{"compound": "Cu3Au-type CrPt₃", "method": "PBEsol+DMFT", "maximum long-time d-shell magnetic moment in the paramagnetic phase [μ_B]": 3.358, "max. instantaneous d moment [μ_B]": 3.642}
{"compound": "Sn₃GeSi₂", "space_group": "#8", "system": "neutral germanium-on-tin antisite (Ge_Sn) (next to 1 Ge and 3 Sn), supercell of 36 atoms", "method": "SG4", "DOS within ~0.4 eV of E_F [states/eV per atom]": 0.093}